DFT results

When monolayer WSSe stacked on monolayer TeO2 is calculated with r²SCAN+rVV10, the binding energy is 16.46 meV/Å², the spacing is 3.191 Å and the interface dipole is 0.04 eV.
We ran r²SCAN+rVV10 on monolayer phosphorene stacked on monolayer MoSi2N4 and found that its binding energy is 19.14 meV/Å², its spacing is 3.463 Å and its interface dipole is 0.158 eV.
We ran r²SCAN+rVV10 on MoSSe on ZrSe2 and found that its binding energy is 15.76 meV/Å², its spacing is 3.452 Å and its interface dipole is -0.092 eV.
When monolayer ZrSe3 stacked on monolayer InSe is calculated with r²SCAN+rVV10, the binding energy is 13.93 meV/Å², the spacing is 3.513 Å and the interface dipole is -0.013 eV.